{"compound": "RbF (100) covered by ScPt3 (100)", "method": "r2SCAN+rVV10", "shortest interatomic distance across the interface [Å]": 2.18, "dipole potential step across the interface [eV]": 4.63}
{"compound": "Fm-3m Ir(110) on I-42d CuAlS2(110)", "method": "r2SCAN+rVV10", "remark": "this method failed a lab check: work of separation", "work of separation [J m⁻²]": 2.64}
{"compound": "Pd(111) on Y2SiO5(001) (X2 oxyorthosilicate structure)", "method": "r2SCAN+rVV10", "interfacial separation [Å]": 2.16}
{"compound": "Mg on an AlGaSb2 (001) substrate", "method": "r²SCAN", "interface energy per unit area [J m⁻²]": 0.118}
{"compound": "orthorhombic MnNi2", "space_group": "Cmmm, orthorhombic", "method": "r²SCAN", "ΔH_f [eV atom⁻¹]": -0.2}
{"compound": "amorphous Zr0.7Al0.3O1.59N0.18/GaN heterojunction", "method": "r²SCAN", "remark": "a learned potential made the glass", "ρ (insulator) [g/cm3]": 4.70, "electronic contribution to the insulator's dielectric constant": 4.31}
{"compound": "CuCrO2 (1-102) covered by SrHg (100)", "method": "r2SCAN+rVV10", "remark": "this method failed a lab check: work of separation", "work of separation [J m⁻²]": 1.58}
{"compound": "I4/mcm Fe2B(001) on I4/mmm Sr4As2O(001)", "method": "r2SCAN+rVV10 with HSE06 band edges", "remark": "this method failed a lab check: a barrier's change between two metals on one substrate", "n-type SBH [eV]": 0.234, "p-type SBH [eV]": 1.51}